crystal & space group & system & method & result \\
\hline
gamma-AlTi & - & strained +1.2% in shear between [001] and [110] & r²SCAN & density of states within about 0.2 eV of the Fermi level 0.806 states/eV per atom; mean Fermi velocity 4.043 10⁵ m/s; energy relative to the unstrained cell 0.900 meV/atom; shear stress 1.497 GPa \\
rhombohedral tantalum tungsten boride (TaW$_2$B$_6$) & R$\bar{3}$m & - & HISS & density of states within about 0.2 eV of the Fermi level 0.227 states/eV per atom \\
ScNbC2 & R-3m & on the lattice of TiNbC2 & r²SCAN & density of states within about 0.2 eV of the Fermi level 0.132 states/eV per atom; Drude plasma energy (mean over directions) 3.445 eV; Drude plasma energy (in the basal plane) 3.427 eV; Drude plasma energy (along c) 3.481 eV; resistivity times mean free path, ρλ (mean over directions) 27.26 10⁻¹⁶ Ω m²; resistivity times mean free path, ρλ (in the basal plane) 28.15 10⁻¹⁶ Ω m² \\
trigonal intermetallic AuPd & P3m1 & - & vdW-DF3-opt2 & density of states within about 0.2 eV of the Fermi level 1.043 states/eV per atom; mean Fermi velocity 3.252 10⁵ m/s \\
hexagonal AlTi$_4$C$_2$S & P$\bar{6}$m2 & - & PBEsol & density of states within about 0.2 eV of the Fermi level 0.287 states/eV per atom; shear modulus (Hill average) 132.0 GPa; Young's modulus (Hill average) 311.8 GPa; elastic constant C11 339.3 GPa; elastic constant C12 71.68 GPa; elastic constant C13 84.24 GPa \\
cubic intermetallic TaRu$_2$In & Fm$\bar{3}$m & - & LDA & density of states within about 0.2 eV of the Fermi level 0.158 states/eV per atom; mean Fermi velocity 2.922 10⁵ m/s \\
orthorhombic NbSi$_2$C$_3$ & Imm2 & - & rSCAN & density of states within about 0.2 eV of the Fermi level 0.388 states/eV per atom \\
orthorhombic intermetallic MgZnAl & Cmcm & - & r²SCAN & density of states within about 0.2 eV of the Fermi level 0.317 states/eV per atom; Drude plasma energy (mean over directions) 7.753 eV; resistivity times mean free path, ρλ (mean over directions) 9.690 10⁻¹⁶ Ω m² \\
tetragonal intermetallic Cr$_4$Ru & I4/m & (001) plane strained biaxially by +2% & MS-PBEl & density of states within about 0.2 eV of the Fermi level 1.111 states/eV per atom; energy relative to the unstrained cell 15.24 meV/atom; mean in-plane stress, positive in tension 9.898 GPa \\
trigonal magnesium cadmium telluride (MgCd$_2$Te$_3$) & P$\bar{3}$m1 & - & LAK & density of states within about 0.2 eV of the Fermi level 0.268 states/eV per atom \\
orthorhombic intermetallic ScHf$_4$Ti & Amm2 & (100) plane strained biaxially by +1.2% & WC & density of states within about 0.2 eV of the Fermi level 0.775 states/eV per atom \\
orthorhombic intermetallic TiNiAl$_2$ & Cmcm & at the lattice parameters of ScNiAl$_2$ & HISS & density of states within about 0.2 eV of the Fermi level 0.466 states/eV per atom \\
NiCuAl & Imm2 & - & optB86b-vdW & density of states within about 0.2 eV of the Fermi level 0.463 states/eV per atom; mean Fermi velocity 6.297 10⁵ m/s \\
tetragonal Al$_2$Cu$_2$NiIrTi$_2$ & P$\bar{4}$m2 & - & PBEsol & density of states within about 0.2 eV of the Fermi level 0.645 states/eV per atom; shear modulus (Hill average) 58.43 GPa; Young's modulus (Hill average) 158.1 GPa; elastic constant C11 292.5 GPa; elastic constant C12 78.06 GPa; elastic constant C13 162.9 GPa \\
trigonal intermetallic CoAu$_2$AgIn & P3m1 & - & HSE06 & density of states within about 0.2 eV of the Fermi level 0.276 states/eV per atom; spin polarisation near the Fermi level -9.26 %; largest spin moment on one atom 2.045 μB \\
orthorhombic vanadium hydride (VH) & Cccm & - & r2SCAN-L & density of states within about 0.2 eV of the Fermi level 0.329 states/eV per atom; mean Fermi velocity 4.187 10⁵ m/s \\
rhombohedral intermetallic Ti$_2$V$_3$Cu & R$\bar{3}$m & - & HSE06 & density of states within about 0.2 eV of the Fermi level 0.825 states/eV per atom \\
Ag2Pt5 & I4/mmm & on the lattice of Ag2Ru5 & vdW-DF2 & density of states within about 0.2 eV of the Fermi level 1.129 states/eV per atom \\
trigonal intermetallic IrCu$_2$Al$_3$ & P$\bar{3}$m1 & - & HSE06 & density of states within about 0.2 eV of the Fermi level 0.212 states/eV per atom \\
tetragonal intermetallic Pt$_2$AuZn$_3$ & P4/mmm & pressure: 3 GPa & LDA & density of states within about 0.2 eV of the Fermi level 0.257 states/eV per atom \\
VS & Pnma & +2.25% shear strain between [001] and [100] & r²SCAN & density of states within about 0.2 eV of the Fermi level 0.871 states/eV per atom; energy relative to the unstrained cell 2.627 meV/atom; shear stress 2.732 GPa \\
Hf2VS2Se4 & P3m1 & on the lattice of Hf2ZrS2Se4 & r2SCAN+D3(BJ) & density of states within about 0.2 eV of the Fermi level 0.264 states/eV per atom; spin polarisation near the Fermi level 78.65 %; largest spin moment on one atom 1.494 μB \\
Nb4WMo3 & P4/mmm & - & AM05 & density of states within about 0.2 eV of the Fermi level 0.624 states/eV per atom \\
tetragonal intermetallic Mg$_4$CuGa & I422 & - & HSE03 & density of states within about 0.2 eV of the Fermi level 0.361 states/eV per atom; shear modulus (Hill average) 19.35 GPa; Young's modulus (Hill average) 51.42 GPa; elastic constant C11 68.01 GPa; elastic constant C12 59.39 GPa; elastic constant C13 28.20 GPa \\